First-principles data

r2SCAN run on (100)-oriented tetragonal pentamolybdenum trisilicide surface finished: work function = 4.07 eV
r2SCAN+rVV10 run on (310)-oriented cubic palladium mercury antimonide Pd4HgSb12 surface [No. 204] finished: work function = 4.65 eV
r2SCAN run on (20-1)-oriented monoclinic lutetium zirconium nitride Lu4ZrN4 surface [No. 12] finished: work function = 3.45 eV
r2SCAN run on (11-26)-oriented rhombohedral AcB4C2Th surface [No. 166] finished: work function = 2.81 eV
r2SCAN run on LuWC2 [Fd-3m], (100) surface finished: work function = 3.45 eV
r2SCAN run on (212)-oriented tetragonal Pt-Ni-Al compound Pt2NiAl surface [No. 123] finished: work function = 4.79 eV
r2SCAN run on (101)-oriented orthorhombic Ce-Ni-Al compound Ce2Ni4Al3 surface [No. 64], ISPIN = 1 finished: work function = 3.85 eV
r2SCAN run on (10-14)-oriented trigonal dititanium carbide surface [No. 166] finished: work function = 3.85 eV